First-principles data

Q: What does PBE0-D3(BJ)//ωB97X-D3(BJ) give for the TiF₄···CH₃SH precursor complex on the gas-phase protolysis pathway to Ti(CH₃S)F₃ + HF (singlet) (remark: not checked against measurements)?
A: The enthalpy minus the summed enthalpies of the isolated reactants, all at 298 K is -36.4 kJ mol⁻¹.

Q: What does ωB97M-V//ωB97X-D3(BJ) give for the reactant complex of the gas-phase oxygen transfer CuI + N2O → CuOI + N2 (singlet) (remark: not checked against measurements)?
A: The enthalpy minus the summed enthalpies of the isolated reactants, all at 298 K is -73.2 kJ mol⁻¹.